DFT results

At the rVV10 level, CrIBr2 (space group #5) (spins alternating (001) planes) shows a largest single-site spin moment (m_max) of 2.904 Bohr magnetons and a ΔE vs. ferromagnetic start of 0.84 meV per Cr atom.
At the HSE06 level, Zr2Rh2GaAl (space group #187) shows a lowest q = 0 optical phonon frequency ν_opt (minus sign if imaginary) of 73.80 cm⁻¹.
At the r2SCAN level, Ba2Al3FeO8 (space group P3) shows a magnetization M of 0.4 μ_B/atom.
According to PET-OMat-S (machine-learned potential), Ti2NbVSi4 (space group Pmmm) (-4.5% biaxial strain in the (010) plane, other dimensions held) has a strain-induced change in total energy of 85.82 meV/atom and a mean in-plane stress (negative in compression) of -23.37 GPa.